Computed values

Task: estimate the RPBE result for a (110) slab of orthorhombic FeCo2B (Pnma, No. 62) (remark: on (110), S next to Co, H to Co and Fe).
Answer: RPBE energy of H2S fragments coadsorbed on neighboring sites -1.46 eV

Q: What does RPBE give for the (20-1) surface of Pd4AuB (C2/c) (remark: on (20−1), S next to Pd, H to Au and Pd)?
A: The RPBE energy of H2S fragments coadsorbed on neighboring sites is -0.47 eV.